DFT (r2SCAN) gives La₄Rh₂Au (I-42d) a volume of 27 Å³/atom.